{"compound": "[Fe(C2H9N2)(OH)(H2O)4]³⁺(aq)", "system": "octahedral, sextet, ligand bound by 1 amine N, protonated at amine N; ligand, in any protonation state: ethylenediamine", "method": "B3LYP-D4/C-PCM with no outer waters", "r(O–H) for the most positive H [angstrom]": 0.972, "zero-point energy (ZPE) [kJ/mol]": 629.0, "ligancy of Fe": 6}
{"compound": "[Ga(C3H4N2)2(H2O)4]³⁺(aq)", "system": "octahedral, singlet, ligand bound by 2 ring N, protonated at ring N ×2; ligand, in any protonation state: imidazole", "method": "B3LYP-D4/C-PCM with no outer waters", "r(O–H) for the most positive H [angstrom]": 0.973, "zero-point energy (ZPE) [kJ/mol]": 654.7, "ligancy of Ga": 6}
{"compound": "[In(C7H6N2)(OH)(H2O)4]2+ cation in aqueous media", "system": "octahedral, singlet, ligand bound by 1 ring N, protonated at ring N; ligand, in any protonation state: benzimidazole", "method": "B3LYP-D4/C-PCM with no outer waters", "r(O–H) for the most positive H [angstrom]": 0.972, "zero-point energy (ZPE) [kJ/mol]": 609.3, "ligancy of In": 6}
{"compound": "uncharged aqueous species [Ge(H2PO4)(OH)3(H2O)]", "system": "trigonal bipyramidal, singlet, ligand bound by 1 phosphoryl O, protonated at phosphoryl O ×2; ligand, in any protonation state: phosphate", "method": "B3LYP-D4/C-PCM with no outer waters", "r(O–H) for the most positive H [angstrom]": 0.974, "zero-point energy (ZPE) [kJ/mol]": 277.2, "ligancy of Ge": 5}
{"compound": "aqueous [Ru(C3H6NO2)(H2O)4]²⁺", "system": "octahedral, doublet, ligand bound by 1 amine N and 1 carboxyl O; ligand, in any protonation state: β-alaninate", "method": "B3LYP-D4/C-PCM with no outer waters", "r(O–H) for the most positive H [angstrom]": 0.974, "zero-point energy (ZPE) [kJ/mol]": 534.2, "ligancy of Ru": 6}
{"compound": "[In(H2NSO3)(H2O)5]2+ cation in aqueous media", "system": "octahedral, singlet, ligand bound by 1 amide N; ligand, in any protonation state: sulfamate", "method": "B3LYP-D4/C-PCM with no outer waters", "r(O–H) for the most positive H [angstrom]": 0.974, "zero-point energy (ZPE) [kJ/mol]": 438.8, "ligancy of In": 6}
{"compound": "[Ta(O2)(OH)4(H2O)]− in water", "system": "distorted pentagonal bipyramidal, singlet, ligand bound by 2 O; ligand, in any protonation state: peroxide", "method": "B3LYP-D4/C-PCM with no outer waters", "r(O–H) for the most positive H [angstrom]": 0.972, "zero-point energy (ZPE) [kJ/mol]": 213.4, "ligancy of Ta": 7}
{"compound": "uncharged aqueous species [Ir(OH)3(H2O)3]", "system": "oct., spin mult. 1", "method": "B3LYP-D4/C-PCM with no outer waters", "r(O–H) for the most positive H [angstrom]": 0.973, "zero-point energy (ZPE) [kJ/mol]": 302.1, "ligancy of Ir": 6}
{"compound": "[In(C4H4O6)(H2O)4]⁺(aq)", "system": "octahedral, singlet, ligand bound by 1 alcohol O and 1 carboxyl O, protonated at alcohol O and carboxyl O; ligand, in any protonation state: L-tartrate", "method": "B3LYP-D4/C-PCM with no outer waters", "r(O–H) for the most positive H [angstrom]": 0.974, "zero-point energy (ZPE) [kJ/mol]": 501.8, "ligancy of In": 6}
{"compound": "aqueous [VOF3(H2O)2]", "system": "distorted octahedral, singlet", "method": "B3LYP-D4/C-PCM with no outer waters", "r(O–H) for the most positive H [angstrom]": 0.973, "zero-point energy (ZPE) [kJ/mol]": 156.2, "ligancy of V": 6}
{"compound": "aqueous [HfF2(H2O)6]²⁺", "system": "dodecahedral, singlet", "method": "B3LYP-D4/C-PCM with no outer waters", "r(O–H) for the most positive H [angstrom]": 0.972, "zero-point energy (ZPE) [kJ/mol]": 403.3, "ligancy of Hf": 8}
{"compound": "[Hf(NH3)(OH)2(H2O)5]2+ cation in aqueous media", "system": "triangular dodecahedral, 2S+1 = 1", "method": "B3LYP-D4/C-PCM with no outer waters", "r(O–H) for the most positive H [angstrom]": 0.971, "zero-point energy (ZPE) [kJ/mol]": 495.6, "ligancy of Hf": 8}